compound & system & theory & remark & log10 of the net rate per site in s⁻¹, ignoring competing reactions (250 °C) & log10 of the net rate per site in s⁻¹, ignoring competing reactions (400 °C) & log10 of the net rate per site in s⁻¹, ignoring competing reactions (550 °C) \\
\hline
hydroxylated α-cristobalite SiO2(101) (4.9 single silanols/nm²) & reaction O-[C3H9Si]* + MoO2Cl2 → O-MoOCl2(O[C3H9Si])* at a full inhibitor layer of (dimethylamino)trimethylsilane (bound by SiMe3(NMe2) + H* → SiC3H9* + C2H7N; 2.5 per nm²), 1.63 nm² cell, gas at 10 Pa & transition-state theory on rev-vdW-DF2//r2SCAN+rVV10 & not checked against measurements; the product can fall back, so it assumes a further step that takes 1 s; with estimated vibrations & -17.8 & -14.3 & -13.0 \\